Calculated properties

With GGA-PBE, we obtain for O$_{7}$ScSi$_{2}$Y (C2) (under biaxial strain of +2% in the (001) plane, other dimensions fixed) an E$_{strained}$ − E$_{unstrained}$ of 9.383 meV per atom and a ⟨σ$_{∥}$⟩ (tension positive) of 6.178 GPa.
With SevenNet-0 (machine-learned potential), we obtain for AgCo$_{2}$Cu (R3m) (biaxial ε$_{∥}$ = +1%, (0001) plane) an E$_{strained}$ − E$_{unstrained}$ of 2.562 meV per atom and a ⟨σ$_{∥}$⟩ (tension positive) of 3.071 GPa.